| formula | system | functional | remark | result |
|---|---|---|---|---|
| reaction Ta(CH3)3Cl2* → Ta(CH3)2Cl2* + CH3* on Si-terminated TaSi2(10-12) precovered with 6.5 CH3 per nm² | surface cell area 1.53 nm² | RPBE//rev-vdW-DF2 | the surface itself rearranges; the layer rearranges into a higher form than its reference, and a lower one may exist | transition-state level on the energy profile, with the gas-phase reactant as zero 4.03 eV |
| N-modified Mo(110) (3.6 N nm⁻² added to the bare surface) | recoil ejection of MoN from the surface, single trajectory, E_recoil = 10.93 eV, whole-group kick of MoN (shared ligands counted) outward along the normal, 10 Mo-Mo + 2 N-Mo anchoring bonds, Mo depth 1.08 Å below the highest atom, 0.84 nm² cell at 0 K, departing fragment = kicked atoms + attached ligands − anything broken off | r2SCAN molecular dynamics | - | kinetic energy of the departing fragment along the surface normal at t = 13.41 fs 9.15 eV; kinetic energy of the departing fragment along the surface normal at t = 26.56 fs 6.82 eV; kinetic energy of the departing fragment along the surface normal at t = 40.89 fs 4.97 eV; kinetic energy of the departing fragment along the surface normal at t = 59.49 fs 4.04 eV; kinetic energy of the departing fragment along the surface normal at t = 78.94 fs 3.46 eV; kinetic energy of the departing fragment along the surface normal at t = 101.29 fs 2.12 eV |
| surface of amorphous InGaZnO4, initially bare, with 12.0 HCl per nm² added | recoil ejection of Ga(OH2) from the surface, Ga(OH2) given 20.41 eV along the outward surface normal as one unit, bound by 4 Ga-O bonds, Ga 6.90 Å beneath the top atom, 1.16 nm² cell, T = 0 K, one MD run, leaving fragment counted as the kicked atoms and any ligands that stayed on them, without those that detached | r2SCAN molecular dynamics | may be off, as the trajectory didn't conserve energy well; a learned potential made the glass | Δz of the departing fragment at 8 fs 0.53 Å; Δz of the departing fragment at 16.69 fs 1.04 Å; Δz of the departing fragment at 25.59 fs 1.50 Å; Δz of the departing fragment at 36.77 fs 2.00 Å; Δz of the departing fragment at 50.63 fs 2.55 Å; Δz of the departing fragment at 63.56 fs 3.01 Å |
| sinoite (disilicon dinitride oxide) | complex formed by a carbon-on-nitrogen substitution and a carbon-on-nitrogen substitution (C(N)–C(N)), charge 0, spin 1, about C1 symmetry, nucleus: C with 3 Si at 1.80 to 1.81 Å, part of the defect, 2.88 Å from the atom with the most spin | DFT-HSE06 | - | A(¹³C) principal value (smallest in magnitude) -2.26 MHz; principal ¹³C hyperfine coupling constant of intermediate magnitude -2.64 MHz; largest-magnitude principal component of the carbon-13 HFC tensor 98.3 MHz; part of the ¹³C hyperfine constant a_iso due to core-electron spin polarization -37.8 MHz |
| non-crystalline In–Ga–Zn oxide with [In]:[Ga]:[Zn] = 4:2:3 | In atom (neighbours O at 2.11, 2.11, 2.19 and 2.29 Å; nearest metal Zn at 3.28 Å; 2.32 Å from the defect) with the most spin in its sphere at an O vacancy holding one H (charge 0; as H on metal; the missing O was bonded to 3 In; nearest metals In at 2.1 Å, In at 2.2 Å, In at 2.3 Å, Ga at 3.0 Å and Zn at 3.4 Å) | LAK on r2SCAN geometries | a learned potential made the glass; it may ionize in a larger cell; this form is never the stable one in HSE06 | integrated s spin density within the atom's PAW sphere 0.192 electrons; spin-up minus spin-down p occupancy of the atom's PAW sphere 0.052 electrons; atomic d spin population ρd within the PAW radius -0.004 electrons |
| amorphous SiO2 with 4.1 OH per nm² | band of the Si-O stretch of O bonded to Hf and Si (one mode per cell) at the reacting site before the step O-H* + O-Hf(OH)3* → (O)2Hf(OH)2* + H2O (earlier: HfCl4 binds at O-H and loses Cl as HCl, then H2O replaces the grafted group's Cl with OH, releasing HCl (three times)), 1.5 nm² cell | rev-vdW-DF2 | one small patch, and a learned potential made the glass | avg. bond length (stretching bonds) 1.590 Å |
| unsupported (001) nanosheet comprising 6 cationic layers of orthorhombic Pca21-Hf0.5Zr0.5O2 | polar c axis, alternate Hf and Zr layers, 1 × 2 in-plane cell, OH⁻/H⁺ passivation (2 of each, OH⁻ on the positive face, H⁺ on the negative face), 2 Dy-for-Hf substitution and 1 O vacancy per 53 Å² cell, dopants in the outermost cation plane at the negative face | r2SCAN+rVV10 | not checked against measurements; includes a lasting rearrangement of the host; sensitive to the arrangement of H | dopant-induced shift in the vacuum-level step ΔE_vac (P+ surface minus P− surface) -0.77 eV |
| CH3I* scission to CH3* + I* on Si-terminated ZrSi2 (021) (axis convention c < a < b) | - | optB88-vdW//rev-vdW-DF2 | not checked against measurements | reaction energy relative to isolated adsorbed species, without coadsorbate interactions -2.12 eV |
| non-crystalline In–Ga–Zn oxide with [In]:[Ga]:[Zn] = 4:1:1 | In atom (bonded to 6 O; 3.72 Å from the defect) at an O vacancy with one H 3.6 Å away (charge -1; as H on metal; the missing O was bonded to 2 In, 1 Ga and 1 Zn; the metals nearest to the vacant site are Zn at 1.8 Å, In at 1.8 Å, Zn at 2.5 Å, In at 2.7 Å and In at 3.5 Å) | LAK on r2SCAN geometries | such values missed their lab check, which had only other elements; a learned potential made the glass; it may ionize in a larger cell; metals trap two of the electrons, and in HSE06 such forms are almost never as stable as charge +1 | ¹¹⁵In quadrupolar coupling constant C_Q 157 MHz |
| amorphous In-Ga oxide (In:Ga = 1:2) | O atom (bonded to 2 In and 1 Ga; to 2 In and 2 Ga without the defect; 2.48 Å from the defect) at an O vacancy holding two H (charge +2; as one H on metal and a hydroxyl; the missing O was bonded to 2 Ga; nearest metals Ga at 1.8 Å, Ga at 2.0 Å, Ga at 2.7 Å, In at 3.3 Å and In at 3.5 Å) | HSE06 on r2SCAN geometries | such values missed their lab check; a learned potential made the glass | oxygen-17 quadrupolar coupling C_Q -3.61 MHz |
| amorphous In-Ga-Zn oxide (In:Ga:Zn = 1:2:1) | O atom (bonded to 2 In, 1 Ga and 1 Zn; 2.76 Å from the defect) at an O vacancy holding two H (charge 0; as two H on metals; the missing O was bonded to 1 In, 1 Ga and 1 Zn; nearest metals Zn at 1.8 Å, Ga at 2.1 Å, In at 2.6 Å, Ga at 3.1 Å and Ga at 3.2 Å) | HSE06 on r2SCAN geometries | such values missed their lab check; a learned potential made the glass | oxygen-17 quadrupolar coupling C_Q 4.82 MHz |
| the aqueous cleavage of the Si-O bond of Si(CH3)3-OH (a cluster model of a low-k organosilicate) by acid hydrolysis with H3O⁺ | 3 further explicit waters, etchant at 1 mol/L, direct path with no adduct | PBE0-D3(BJ)/SMD//B3LYP-D4 | this method missed its lab check; the change with temperature is unreliable; a lower path may exist; probably too high, as the hydronium must stay beside the bond | log10 of the pseudo-first-order Eyring rate constant per bond in s⁻¹ at 80 °C and 1 mol/L etchant 0.9; log10 of the pseudo-first-order Eyring rate constant per bond in s⁻¹ at 160 °C and 1 mol/L etchant 1.8 |